Formula  Symmetry  System  Method  Remark  Result
SrMg3SiN4  I41/a, no. 88  N monovacancy, site 16f at 0.05 0.08 0.2  r²SCAN with HSE06 band edges  further charges may be stable  full width at half maximum of the emission band at 300 K for electron capture at charge +2 0.60 eV
Ag2GeTe2S  Cmc21, no. 36  substitutional Ni impurity at the Ge site  r²SCAN+rVV10 with HSE06 band edges  further charges may be stable  (0/1-) acceptor level above the valence band 0.07 eV; (0/1-) acceptor level below the conduction band 0.62 eV; (1-/2-) double acceptor level above the valence band 0.49 eV; (1-/2-) double acceptor level below the conduction band 0.20 eV
Hf0.857Pt0.143Se2  P-3m1, no. 164  randomly mixed alloy  hybrid DFT (HSE06)  -  computed band gap 1.2 eV
CuH  P63mc, no. 186  (10-10)-oriented surface, CuH termination above CuH  DFT (r2SCAN)  -  energy of occupied surface states above the valence band maximum 0.19 eV; directionally averaged tensile surface stress 0.3 N/m
Ca5Ge3O11  P-1, no. 2  substitutional F impurity at the O site, site 2i at 0.29 0.99 0.1  r²SCAN with HSE06 band edges  -  spectral width of the emission at T = 300 K (h⁺ capture, initial q = -1) 0.76 eV
Sr2MnZrO6  Fm-3m, no. 225  (311)-oriented surface, SrO (out of SrO3) termination above Mn, from the bulk band edges  hybrid DFT (HSE06)  -  conduction band minimum below the vacuum level 1.6 eV
YCrO4F  C2/m  (100) surface, ending in O over F and Cr  DFT (r2SCAN)  -  surface formation energy 0.6 J m-2
SrCoGa4  Pmma  (001) surface, ending in Sr over 2 Ga  DFT (r2SCAN)  -  surface formation energy 0.8 J m-2
SrCuSF  P4/nmm, no. 129  (101)-oriented surface, Sr termination above CuF, from the bulk band edges  hybrid DFT (HSE06)  -  conduction band minimum below the vacuum level 0.1 eV
Ba2N  R-3m, no. 166  -  r²SCAN+rVV10  -  layer exfoliation energy 49.5 meV/Å²; layer exfoliation energy (ΔE_exf) 226 meV per atom; N(EF) of the monolayer 1.04 per eV per atom; Φ_monolayer 3.23 eV; layer thickness between outermost atomic planes 3.00 Å
Cu9O2(PO4)4(OH)2  P-1  (01-1) surface, ending in O over Cu, from the bulk band edges  hybrid DFT (HSE06)  -  ionization potential (IP) 7.5 eV
Tutton salt Rb2Ni(SeO4)2·6H2O  -  (010)-oriented surface, O termination above OH, from the bulk band edges  r²SCAN+U  -  conduction band minimum below the vacuum level 2.5 eV
HgP2  C2/m, no. 12  -  r²SCAN+rVV10  -  layer exfoliation energy 39.5 meV/Å²; layer exfoliation energy (ΔE_exf) 239 meV per atom; depth of the monolayer valence band maximum below the vacuum level 4.89 eV
Ca2VN3  C2/c, no. 15  (010)-oriented surface, 2 Ca termination above 2 N  DFT (r2SCAN)  -  empty surface state depth below EC 0.12 eV; directionally averaged tensile surface stress 1.0 N/m
stannite Ag2CdSnS4  -  substitutional Sb impurity at the Sn site  r²SCAN+rVV10 with HSE06 band edges  -  number of singly occupied orbitals in the +1 charge state 0.00; number of singly occupied orbitals in the 0 charge state 1
ordered NiGe0.75Si0.25  P21/m, no. 11  Pd at infinite dilution  DFT (r2SCAN)  it replaces Ni  solution energy E_sol at solute saturation 0.33 eV; volume change ΔV 5.6 Å³ per solute atom